underdense amorphous InGaZnO4 of density 5.24 g/cm³, Zn atom (bonded to 4 O and 1 H; to 4 O without the defect; 2.22 Å from the defect) at an O vacancy holding two H (charge +2; as one H on metal and a hydroxyl; the missing O was bonded to 2 In and 2 Zn; nearest metals In at 2.0 Å, In at 2.2 Å, Zn at 2.2 Å, Zn at 2.3 Å and Ga at 3.4 Å) by HSE06 on r2SCAN geometries (remark: such values missed their lab check; a learned potential made the glass) -> C_Q (e²qQ/h) of ⁶⁷Zn -33.9 MHz